DFT results

Al2SiO5 glass, reaction Al-O + H2O → Al-OH + H-O of one molecule with one Al-O bond, single reaction site picked for a low TS: breaking bond 1.92 Å, first shell of attacked Al 5 O, first shell of leaving O 3 Al, angles to the bond at leaving atom 124° and 127°
functional: PBE0-D3(BJ) on r2SCAN+rVV10 geometries
remark: the same calculation in r2SCAN+rVV10 missed its lab check on reaction energies; a learned potential made the glass; other bonds change too; the search is unsure in glasses with a metal
ΔE_r with respect to the isolated gas molecule and the empty glass host (exothermic if < 0): -1.39 eV

NH3-assisted hydrolysis of the Ge–Si bond in the SiGe cluster model Ge(SiH3)(OH)2-SiH3 in aqueous solution, 3 additional explicit water molecules, 1 M etchant, associative mechanism
functional: PBE0-D3(BJ)/SMD//B3LYP-D4
remark: this method missed its lab check; the vibrations don't confirm a saddle
Gibbs free energy of TS2 (Ge–Si bond cleavage) relative to the separated reactants at 25 °C: 103.3 kJ mol⁻¹

cation-codoped polar orthorhombic Hf0.5Zr0.5O2 containing Sc (6.25% of cation sites) and W (3.12% of cation sites), mechanically free, single Zr15Hf14Sc2WO64 SQS, monodomain, long axis as 1, polarization as 3, sign of P taken from the fluorite reference
functional: r2SCAN
remark: not checked against measurements
d33: -1.9 pm/V
d31: -5.5 pm/V
d32: -2.2 pm/V
d15: -4.5 pm/V
d24: 7.3 pm/V
thin-film piezoelectric coefficient d33,f along c, substrate-clamped: -3.92 pm/V

CHOH(ads) → CH(ads) + OH(ads) on mixed-terminated (Al/Rh) RhAl(110)
functional: r2SCAN+rVV10//rev-vdW-DF2
remark: the same calculation in rev-vdW-DF2 missed its lab check
E_TS − E_IS, with the adsorbed reactant as initial state: 0.34 eV

pristine Ru(0001), Si atom (bonded to O and 3 C) of intact adsorbed SiMe3(OMe), adsorption density 0.99 nm⁻²
functional: r2SCAN ΔSCF on r2SCAN+rVV10 geometries
remark: not checked against measurements
initial-state part of the Si 2p3/2 shift (relative to Si bonded to O and 3 C in gaseous SiMe3(OMe), after adding the adsorbate-free surface's work function): 1.90 eV

amorphous Si3N4 surface with 4.3 NH2 nm⁻² and 4.3 NH nm⁻², reaction N-H* + Ru(EtCp)(NC4H4) → N-Ru(EtCp)* + pyrrole (Ru(EtCp)(NC4H4) = (ethylcyclopentadienyl)(pyrrolyl)ruthenium), 1.16 nm² supercell
functional: rev-vdW-DF2//r2SCAN+rVV10
remark: not checked against measurements; its edge-sharing tetrahedra may be unusually reactive; one patch of a glass that a learned potential made; the slab has a lower form
energy change of reaction from isolated reactants to adsorbed products: 0.22 eV
ΔE_rxn (separated reactants → separated products): 1.41 eV
energy required to desorb the gaseous product: 1.19 eV

the reaction Si3H8* → SiH3SiH2* + SiH3* on Ni/Si-terminated NiSi(111) precovered with 2.6 Si per nm², 1.16 nm² cell
functional: RPBE//rev-vdW-DF2
remark: not checked against measurements
reaction energy with each species adsorbed separately: -0.97 eV

bilayer HfS2 stacked AbC AcB with one layer rotated in plane by 180°, compressive normal stress of 1 GPa across the layers, letters run bottom to top, capital letters denote anions
functional: HSE06-D3(BJ) on r2SCAN+rVV10 geometries
remark: not checked against measurements
Δφ (electrostatic potential in vacuum, above minus below): 26.3 mV

model SiOCH: methylated a-SiO2, 2.8 Si-CH3 nm⁻², 1.4 OH nm⁻², FC6H4NH2 adsorbed, 1.45 nm² supercell
functional: HSE06-D3(BJ)//r2SCAN+rVV10
remark: not checked against measurements; one patch of a glass that a learned potential made; the slab may have a lower form
E_ads of the molecule (negative = bound): -1.05 eV

gaseous ScCl3(NHMe2), name: trichloro(dimethylamine)scandium
functional: binary-encounter-Bethe (BEB) theory on Hartree-Fock orbitals with an ωB97M-V threshold
remark: not checked against measurements; Hartree-Fock's electronic state may differ from DFT's
total cross section for ionization by electron impact at 12 eV: 0.143 Å²
total cross section for ionization by electron impact at 15 eV: 2.31 Å²
total cross section for ionization by electron impact at 20 eV: 6.84 Å²
total cross section for ionization by electron impact at 30 eV: 13.2 Å²
total cross section for ionization by electron impact at 50 eV: 18.5 Å²
total cross section for ionization by electron impact at 70 eV: 19.6 Å²

C15 TaV2 [Fd-3m, No. 227], cell and coordinates from the r²SCAN meta-GGA
functional: LAK
ballistic-limit conductance per cross-sectional area, current crossing the (001) plane: 0.673 ×10¹⁵ S/m²
ballistic-limit conductance per cross-sectional area, current crossing the (110) plane: 0.688 ×10¹⁵ S/m²
ballistic-limit conductance per cross-sectional area, current crossing the (111) plane: 0.675 ×10¹⁵ S/m²

neutral Br atom interacting with a neutral Xe atom in vacuum, lowest-lying state found, classical elastic scattering, repulsive part of the interaction, vs. relative kinetic energy
functional: scalar-relativistic Hartree-Fock
remark: not checked against measurements
elastic momentum-transfer cross section Q_m at 100 eV: 5.69 Å²
elastic momentum-transfer cross section Q_m at 300 eV: 3.43 Å²
elastic momentum-transfer cross section Q_m at 1000 eV: 1.84 Å²
elastic momentum-transfer cross section Q_m at 3000 eV: 0.956 Å²